| crystal | space group | case | theory | remark | result |
|---|---|---|---|---|---|
| orthorhombic zinc yttrium oxide (ZnY2O4) | Cmcm | - | GGA-PBEsol | without LO-TO splitting | top zone-centre optical mode 563 1/cm |
| trigonal sodium gallium selenide (NaGaSe2) | P-3m1 | in the unit cell of NaAlSe2 | DSH | - | calculated smallest valence-to-conduction band gap at the same k-point 2.460 eV |
| AuAlS2 | Ibam | - | r2SCAN+D3(BJ) | - | electron effective mass 0.33 m_e |
| monoclinic zirconium hafnium niobium selenide (Zr2HfNbSe8) | C2/m | - | rVV10 | - | ΔH_f -1.15 eV/atom |
| CsKLi4AsP | Pmm2 | - | DD-RSH-CAM | - | calculated E_g 1.77 eV |
| tetragonal V4CoAg intermetallic | P4/mmm | in the unit cell of Ti4CoAg | GGA-PBEsol | - | magnetic moment per atom 0.46 μB per atom |
| trigonal Ge2Sn4Se5Te | P3m1 | (11-20)-plane biaxial strain: -1.5%, cell clamped out of plane | SevenNet-l3i5 (machine-learned potential) | - | lowest zone-center optical phonon frequency (negative if imaginary) 26.35 1/cm |
| LaBiO2Te | I4mm | - | HSE | - | cell volume per atom 21.1 Å³ per atom |
| Pb4SnSe2Te3 | R3m | -4.5% biaxial strain in the (0001) plane, other dimensions held | GGA-PBEsol | - | energy relative to the unstrained structure 46.28 meV/atom; avg. in-plane stress (+ = tension) -5.874 GPa |
| tetragonal magnesium nickel oxide (MgNiO2) | I4_1/amd | (001)-plane biaxial strain: +2%, cell clamped out of plane | OFR2 | not the ground state | maximum spin magnetic moment on a single atom 1.621 Bohr magnetons |
| Al2PNbO8 | Cmmm | - | r²SCAN | - | ΔH_f -2.72 eV/atom |
| orthorhombic magnesium cadmium mercury telluride (MgCd2Hg2Te5) | Imm2 | - | HSE | - | a 4.635 angstrom; unit cell dimension b 4.635 angstrom; unit-cell parameter c 32.60 angstrom; calculated density 6.109 g/cm³; mean nearest-neighbour distance 2.828 angstrom |